Computed values

B-type Sc2O3 in C2/m, O vacancy, site 4i at 0.03 0 0.66, in the growth that favours it most / r²SCAN with HSE06 band edges (remark: further charges may be stable) / formation energy E_f of the defect with charge +2 for a Fermi level at the top of the valence band -7.10 eV / formation energy E_f of the defect with charge +1 for a Fermi level at the top of the valence band -3.55 eV / formation energy E_f of the defect with charge 0 for a Fermi level at the top of the valence band 0.49 eV
triclinic NiV2Te2O10(101) slab in P-1, triclinic, a half layer of Te termination above O / r²SCAN+U / m_loc of the uppermost Ni sites 1.67 μB
Tm6UO12 in R-3, U on Tm's site / DD-RSH-CAM (remark: 4f levels left out) / (3+/2+) triple donor level above the valence band 1.40 eV / (3+/2+) triple donor level below the conduction band 3.90 eV
cubic LiRhIn2(111) slab in Fm-3m, cubic, In termination above Rh / DFT-r2SCAN / work function Φ 4.27 eV
rhombohedral LiTaF6(11-26) slab in R-3, rhombohedral, a half layer of F termination above F, a half layer of F and LiTa, from the bulk band edges / DFT-r2SCAN / ionisation energy 10.96 eV
orthorhombic black P, interstitial lithium atom (Li_i), Δμ at the growth limit of lowest defect ΔH_f / r²SCAN+rVV10 with HSE06 band edges / formation energy E_f of the defect with charge +1 for a Fermi level at the top of the valence band 0.76 eV / formation energy E_f of the defect with charge 0 for a Fermi level at the top of the valence band 1.15 eV
zincblende SiGe, hydrogen–antimony complex (H_i–Sb_Si), compositionally ordered alloy / DFT-r2SCAN (remark: Sb_Si–H_i(0) can rearrange into a lower defect; Sb_Si–H_i can rearrange into a lower defect) / binding energy E_b for Sb_Si^+ + H_i^- ⇌ (Sb_Si-H_i)^0 (positive = bound) 0.39 eV
cubic ScAg2Al in Fm-3m, cubic, dilute Cu impurity / DFT-r2SCAN (remark: it replaces Ag; with a chemical potential of -0.07 eV for the replaced atom) / solution enthalpy referenced to the pure solute element -0.12 eV
cubic ZrOS, substitutional erbium impurity at the zirconium site (ErZr), Δμ at the growth limit of lowest defect ΔH_f / r²SCAN with HSE06 band edges (remark: further charges may be stable) / formation energy for E_F in the middle of the band gap 0.30 eV
CdZnSe2 in R3m, (11-20) surface, ending in CdZnSe2 over CdZnSe2 / r²SCAN+rVV10 / surface relaxation Δz of the outer Zn atoms (relative to the slab center, outward positive) -0.62 Å / surface relaxation Δz of the outer Cd atoms (relative to the slab center, outward positive) -0.37 Å
Cu3Ga3Te4Se2 in C2, Tm on Cu's site, site 4c at 0.04 0 0.29 / r²SCAN+rVV10 with HSE06 band edges (remark: further charges may be stable) / zero-phonon line energy E_ZPL for capture of an electron by the defect with charge +1 0.67 eV / E_rel (e⁻ capture at q = +1) 0.44 eV / average vibrational quantum for electron capture by a centre of charge +1 13 meV / lower limit of the Huang-Rhys parameter for electron capture at q = +1 33.8 / classical barrier height E_b for radiationless electron capture at defect charge +1 0.03 eV
trigonal W2C in P-31m, trigonal, dilute substitutional zirconium impurity at the tungsten site (ZrW) / DFT-r2SCAN (remark: with a chemical potential of 0.0 eV for the replaced atom) / solution enthalpy referenced to the pure solute element -1.34 eV
Ti(SeO3)2 in P21/c, Nb on Ti's site / DFT-HSE06 (remark: further charges may be stable) / (+/0) donor level above the valence band 3.40 eV / (+/0) donor level below the conduction band 0.63 eV
Ru0.25Ir0.75O2 in P42/mnm, tetragonal, configurationally random alloy / DFT-r2SCAN / average Ru–O nearest-neighbor distance 1.98 Å / average Ir–O nearest-neighbor distance 1.98 Å
rhombohedral ScI3 in R-3, rhombohedral, iodine vacancy (VI), Δμ at the growth limit of lowest defect ΔH_f / r²SCAN+rVV10 with HSE06 band edges / formation energy for E_F in the middle of the band gap 0.32 eV
Nb3Te4 in P63/m, dilute Cu solute / r²SCAN+rVV10 (remark: it replaces Nb) / solution enthalpy at the solid solubility limit 0.79 eV / ΔV on adding the solute 6.5 Å³ per solute atom
monoclinic Y6Bi5Se(10-1) slab in C2/m, monoclinic, Y6Bi5Se termination above Y6Bi5Se / r²SCAN+rVV10 / surface relaxation Δz of the outer Y atoms (relative to the slab center, outward positive) -0.18 Å / surface relaxation Δz of the outer Bi atoms (relative to the slab center, outward positive) 0.22 Å / surface relaxation Δz of the outer Se atoms (relative to the slab center, outward positive) -0.11 Å
monoclinic Mg2ZrO4(100) slab in C2/m, monoclinic, O termination above Mg / DFT-r2SCAN / surface energy σ 0.80 J/m^2
triclinic CaNbO4(001) slab in P-1, triclinic, 2 O termination above Ca / DFT-r2SCAN / surface energy σ 1.04 J/m^2
monoclinic Sr3Ti2VO9(110) slab in C2/m, monoclinic, a half layer of O termination above SrTiO, from the bulk band edges / DFT-HSE06 / ionisation energy 6.55 eV
tetragonal Sc2S(100) slab in P4/nmm, tetragonal, Sc2S termination above Sc2S / DFT-r2SCAN / work function Φ 3.13 eV
cubic K2SiF6(331) slab in Fm-3m, cubic, 2 F termination above KF / DFT-r2SCAN / surface energy σ 0.21 J/m^2
tetragonal BaPt2S3 in P41212, tetragonal, substitutional vanadium impurity at the platinum site / r²SCAN with HSE06 band edges (remark: further charges may be stable) / zero-phonon line energy E_ZPL for capture of an electron by the defect with charge +1 1.39 eV / E_rel (e⁻ capture at q = +1) 0.62 eV / average vibrational quantum for electron capture by a centre of charge +1 17 meV / lower limit of the Huang-Rhys parameter for electron capture at q = +1 35.6 / classical barrier height E_b for radiationless electron capture at defect charge +1 0.24 eV / peak emission energy E_em for electron capture at charge +1 (if radiative) 0.78 eV
CNAS (Ca3Al3NbSi2O14), interstitial hydrogen atom (H_i) / DFT-HSE06 / (+/0) donor level above the valence band 4.60 eV / (+/0) donor level below the conduction band 1.00 eV / (0/−) acceptor level above the valence band 4.83 eV / (0/−) acceptor level below the conduction band 0.76 eV
Mg3ZnO4 in P4/mmm, (001) surface, ending in MgO over MgO and MgO, from the bulk band edges / DFT-HSE06 / ionisation energy 5.36 eV
cubic SrNbO3, dilute Cr impurity / DFT-r2SCAN (remark: it replaces Nb) / solution enthalpy at the solid solubility limit 0.18 eV / ΔV on adding the solute -7.2 Å³ per solute atom / μ_solute 2.3 μB
monoclinic Nb2O5 in P21/m, monoclinic / DFT-HSE06 / calculated monolayer bandgap E_g 4.40 eV
Cu2Ga2Te3S in C2, N on S's site, in the growth that favours it most / r²SCAN+rVV10 with HSE06 band edges / formation energy for E_F in the middle of the band gap 1.44 eV
rhombohedral CaTi4(PO4)6 in R-3, rhombohedral / DFT-r2SCAN / NN P–O separation 1.52 Å / NN Ti–O separation 1.87 Å / NN Ca–O separation 2.43 Å
tetragonal CoGa3 in P42/mnm, tetragonal, dilute Se impurity / DFT-r2SCAN (remark: it replaces Co) / solution enthalpy at the solid solubility limit 2.18 eV / ΔV on adding the solute 11.4 Å³ per solute atom
monoclinic Cu2HgSiSe3S(11-1) slab in Cm, monoclinic, a half layer of Hg termination above Se, from the bulk band edges / DFT-HSE06 / E_vac − E_CBM 4.27 eV
Ba4YSbO8 in Cmmm, (010) surface, ending in O over Ba2O, from the bulk band edges / DFT-HSE06 / E_vac − E_CBM -0.13 eV